Calculated properties

Within r2SCAN+rVV10, the reaction Hf(NMe2)4 → C8H23HfN4* + H* (by C-H scission; Hf(NMe2)4 = tetrakis(dimethylamido)hafnium) at a full inhibitor layer of acetylacetone (enol) (bound by Hacac → C5H7O2* + ½ H2; 2.4 per nm²), less one molecule per cell, on bare Pt(111) (1.67 nm² cell) (remark: not checked against measurements) is found to have a saddle-point energy relative to the isolated reactants of -0.91 eV, an activation energy from the adsorbed state of 0.43 eV, a ΔETS, inhibited minus uninhibited surface, each at its best site of 2.62 eV and a final-state energy with products adsorbed, relative to reactants at infinite separation of -1.64 eV.
The reaction [C6H4N3]* + Hf(NMe2)4 → NMe2* + [C6H4N3]Hf(NMe2)3 (Hf(NMe2)4 = tetrakis(dimethylamido)hafnium) at a full inhibitor layer of benzotriazole (bound by benzotriazole + NH2* → C6H4N3* + NH3; 3.4 per nm²) on a-Si₃N₄ with 4.3 NH₂/nm² and 4.3 NH/nm² (1.16 nm² cell) was studied in HSE06-D3(BJ)//r2SCAN+rVV10 (remark: not checked against measurements; from a constrained structure, not a true saddle; its edge-sharing tetrahedra may be unusually reactive; one patch of a glass that a learned potential made; the slab has a lower form), where its saddle-point energy relative to the isolated reactants equals 2.77 eV and its activation energy from the adsorbed state equals 3.52 eV.
The reaction MoCl5 → MoCl4* + Cl* at a full inhibitor layer of (dimethylamino)dimethyl(octyl)silane (bound by SiMe2(nOct)(NMe2) → SiC11H26N* + CH3*; 1.3 per nm²), less one molecule per cell, on pristine W(110) (1.48 nm² cell) was studied in rev-vdW-DF2//r2SCAN+rVV10 (remark: not checked against measurements; from a constrained structure, not a true saddle; other bonds change too; the inhibitors move aside, over an unknown barrier), where its saddle-point energy relative to the isolated reactants equals -5.85 eV, its activation energy from the adsorbed state equals 0.49 eV and its ΔETS, inhibited minus uninhibited surface, each at its best site equals 0.29 eV.
Within HSE06-D3(BJ)//r2SCAN+rVV10, the reaction O-Zr(NMe2)3* + O3 → O-Zr(NMe2)2(NMeCH2-OOOH)* (oxidant's insertion; following O-H* + Zr(NMe2)4 → O-Zr(NMe2)3* + HNMe2; the grafted Zr is bonded to two O of the surface) on hydroxylated monoclinic ZrO2(-111), with 4.5 bridging OH per nm² (1.33 nm² cell) (remark: not checked against measurements; a higher saddle may lie on the way; a lower path may exist; one determinant describes ozone poorly) is found to have an energy of the transition state above the separated reactants of -0.19 eV and a reverse activation energy of 2.08 eV.
Within r2SCAN on r2SCAN+rVV10 geometries, the reaction Si-O + H2 → Si-H + H-O of one molecule with one Si-O bond in low-k organosilicate glass (SiCOH) with a 1:1 CH3:Si ratio (Si₂₂C₂₂O₃₃H₆₆ supercell) (at one 1.64 Å bond picked for a low transition state, with the attacked Si bonded to 2 O and 2 C, and the leaving O to 2 Si at an angle of 137° to the bond) (remark: barely checked against measurements; the glass is a bond-switching model; probably about 0.2 eV too low, to judge by coupled cluster on molecules) is found to have a transition-state energy relative to the gas-phase molecule and pristine glass of 2.56 eV and an activation barrier ΔE‡ referenced to the molecule's most stable precursor state at the bond of 2.48 eV.
Within optB88-vdW//r2SCAN+rVV10, the reaction N-H* + MoO2Cl2 → N-MoO2Cl* + HCl on (111) face of TiN with a complete NH adlayer in the bulk-continuation nitrogen sites (0.93 nm² cell) (remark: r2SCAN+rVV10 missed its lab check on barriers) is found to have a saddle-point energy relative to the isolated reactants of 0.18 eV.
The reaction O-H* + RuO4 → O-RuO3(OH)* on a-SiO₂ in the dried state (surface concentration of free OH: 1.4/nm²) with Si sites that are strained and exposed (1.45 nm² cell) was studied in ωB97M-V//r2SCAN+rVV10 (remark: r2SCAN+rVV10 missed its lab check on barriers; one patch of a glass that a learned potential made; the slab has a lower form), where its saddle-point energy relative to the isolated reactants equals 0.87 eV.
The reaction B-C + NH3 → B-NH2 + H-C of one molecule with one B-C bond in amorphous Si₂₈B₂₄N₅₄C₈H₁₀ cell representing SiBCN with 8 at.% H (at one 1.62 Å bond picked as typical, with the attacked B bonded to 2 N and 1 C, and the leaving C to 3 B and 1 Si at angles of 104°, 113° and 133° to the bond) was studied in PBE0-D3(BJ) on r2SCAN+rVV10 geometries (remark: barely checked against measurements; the glass is a bond-switching model; this glass's gap and easiest reactions may be those of defects; probably about 0.2 eV too low, to judge by coupled cluster on molecules), where its transition-state energy relative to the gas-phase molecule and pristine glass equals 2.08 eV.
Within r2SCAN on r2SCAN+rVV10 geometries, the reaction Si-Si + HF → Si-F + H-Si of one molecule with one Si-Si bond in hydrogenated amorphous silicon carbide (SiC:H) with 42% H (modelled as Si40C44H60) (mean over 3 typical bonds) (remark: barely checked against measurements; the glass is a bond-switching model; probably about 0.2 eV too low, to judge by coupled cluster on molecules; many such bonds gave no path; at some sites the attacked bond doesn't fully break) is found to have a transition-state energy relative to the gas-phase molecule and pristine glass of 1.78 eV and an activation barrier ΔE‡ referenced to the molecule's most stable precursor state at the bond of 2.07 eV.
Within optB88-vdW//r2SCAN+rVV10, the reaction RuO4 → RuO3* + O* at a full inhibitor layer of methanethiol (bound by MeSH → CH3S* + ½ H2; 6.1 per nm²) on pristine Cu(111) (1.48 nm² cell) (remark: not checked against measurements) is found to have a saddle-point energy relative to the isolated reactants of -0.69 eV, a ΔETS, inhibited minus uninhibited surface, each at its best site of 1.20 eV and a final-state energy with products adsorbed, relative to reactants at infinite separation of -1.40 eV.
The reaction O-[C4H12NSi]* + MoOF4 → O-MoOF3* + [C4H12NSi]F at a full inhibitor layer of bis(dimethylamino)dimethylsilane (bound by SiMe2(NMe2)2 + H* → SiC4H12N* + C2H7N; 1.8 per nm²), less one molecule per cell, on amorphous Al₂O₃ with 7.2×10¹⁴ OH/cm² (1.11 nm² cell) was studied in rev-vdW-DF2//r2SCAN+rVV10 (remark: not checked against measurements; from a constrained structure, not a true saddle; one patch of a glass that a learned potential made; other bonds change too; the slab has a lower form), where its saddle-point energy relative to the isolated reactants equals -0.73 eV.
The reaction [C4H9S]* + Ru(EtCp)(NC4H4) → EtCp* + [C4H9S]Ru(NC4H4) (Ru(EtCp)(NC4H4) = (ethylcyclopentadienyl)(pyrrolyl)ruthenium) at a full inhibitor layer of butanethiol (bound by BuSH → C4H9S* + ½ H2; 5.7 per nm²), less one molecule per cell, on pristine Ru(0001) (1.57 nm² cell) was studied in rev-vdW-DF2//r2SCAN+rVV10 (remark: not checked against measurements; an inhibitor lifts off the surface, over an unknown barrier; includes a rearrangement of the surface; the top may be a constrained point on the way into the layer), where its saddle-point energy relative to the isolated reactants equals 2.60 eV.
Within r2SCAN on r2SCAN+rVV10 geometries, the reaction Si-N + NH3 → Si-NH2 + H-N of one molecule with one Si-N bond in amorphous Si4O5N2 (at one 1.71 Å bond picked as typical, with the attacked Si bonded to 1 O and 3 N, and the leaving N to 3 Si at angles of 113° and 119° to the bond) (remark: barely checked against measurements; a learned potential made the glass; probably about 0.2 eV too low, to judge by coupled cluster on molecules; the attacked bond doesn't fully break) is found to have a transition-state energy relative to the gas-phase molecule and pristine glass of 2.28 eV.
The reaction Ru(EtCp)2 → C14H17Ru* + H* (by C-H scission; Ru(EtCp)2 = bis(ethylcyclopentadienyl)ruthenium) at a full inhibitor layer of 3-hexyne (bound by hexyne → C6H9* + ½ H2; 3.3 per nm²), less one molecule per cell, on pristine Mo(110) (1.54 nm² cell) was studied in rev-vdW-DF2//r2SCAN+rVV10 (remark: not checked against measurements), where its saddle-point energy relative to the isolated reactants equals 0.13 eV, its activation energy from the adsorbed state equals 0.75 eV, its ΔETS, inhibited minus uninhibited surface, each at its best site equals 2.83 eV and its final-state energy with products adsorbed, relative to reactants at infinite separation equals -0.88 eV.
Within r2SCAN+rVV10, the reaction BH3(g) → BH2* + H* (dissociative adsorption; BH2 goes to the As atom and H to the Si atom) at the two atoms of one dimer (bare Si and bare As) on clean Si(001)-2x1 (2.36 nm² cell) (remark: this method missed its lab check on barriers; a barrierless path may exist; a higher saddle may lie on the way; the saddle may be that of another motion) is found to have an energy of the transition state above the separated reactants of -0.95 eV.
The reaction Hf(NO3)4 → Hf(NO3)3* + NO3* on amorphous HfO₂ with 6.7×10¹⁴ OH/cm² (1.19 nm² cell) was studied in optB88-vdW//r2SCAN+rVV10 (remark: r2SCAN+rVV10 missed its lab check on barriers; a higher saddle may lie on the way; one patch of a glass that a learned potential made), where its saddle-point energy relative to the isolated reactants equals -2.10 eV.